Simulation summary

When antipolar orthorhombic (Pbca) ZrO2 with Ce on 12.5% of the cation sites, with the dopants clustered on neighbouring sites (stress-free, Zr28Ce4O64 cell) is calculated with r2SCAN+rVV10, the effective coordination number of Ce is 6.8, the mean bond length around Ce is 2.271 Å, the effective coordination number of Zr is 6.8, the mean bond length around Zr is 2.154 Å, the effective coordination number of O is 3.4 and the mean bond length around O is 2.163 Å. We ran r2SCAN+rVV10 on HfO2 (Pca2₁) doped with Ce at 6.25% of the cation sublattice (clamped to the polar phase's (001) plane at +2% biaxial strain, in its own lowest orientation, one quasi-random Hf30Ce2O64 cell) and found that its effective coordination number of Ce is 6.7, its mean bond length around Ce is 2.273 Å, its effective coordination number of Hf is 6.6, its mean bond length around Hf is 2.141 Å, its effective coordination number of O is 3.3 and its mean bond length around O is 2.147 Å. We ran r2SCAN+rVV10 on tetragonal (P42/nmc) ZrO2 with Ce on 3.12% of the cation sites (stress-free, one quasi-random Zr31CeO64 cell) and found that its effective coordination number of Ce is 7.6, its mean bond length around Ce is 2.290 Å, its effective coordination number of Zr is 6.7, its mean bond length around Zr is 2.157 Å, its effective coordination number of O is 3.3 and its mean bond length around O is 2.161 Å. We ran r2SCAN+rVV10 on ZrO2 (Pca2₁) doped with Ce at 18.8% of the cation sublattice (stress-free, one quasi-random Zr26Ce6O64 cell) and found that its effective coordination number of Ce is 6.8, its mean bond length around Ce is 2.277 Å, its effective coordination number of Zr is 6.7, its mean bond length around Zr is 2.151 Å, its effective coordination number of O is 3.3 and its mean bond length around O is 2.168 Å.